With DFT (r2SCAN), we obtain for HfTi2Mo3Si12 (space group C222) a rigidity modulus of 146 GPa and a Young's modulus of 345 GPa.
With DFT (r2SCAN), we obtain for Sc7B10S2 (space group P-6m2) a rigidity modulus of 162 GPa and a Young's modulus of 370 GPa.
Calculations on MnOs3 (space group P63/mmc) with DFT (r2SCAN) yield a rigidity modulus of 184 GPa and a Young's modulus of 452 GPa.
Calculations on IrAsS (space group R3m) with r²SCAN+D4 yield a rigidity modulus of 64 GPa and a Young's modulus of 167 GPa.
Calculations on NbMo2Al (space group Cmmm) with DFT (r2SCAN) yield a rigidity modulus of 96 GPa and a Young's modulus of 249 GPa.
With r²SCAN+D4, we obtain for CuGaAlF7 (space group Imma) a rigidity modulus of 45 GPa and a Young's modulus of 114 GPa.
Calculations on La3NiSe4 (space group I-42d) with DFT (r2SCAN) yield a rigidity modulus of 25 GPa and a Young's modulus of 67 GPa.
Calculations on CaYC4 (space group I4_1/amd) with DFT (r2SCAN) yield a rigidity modulus of 42 GPa and a Young's modulus of 110 GPa.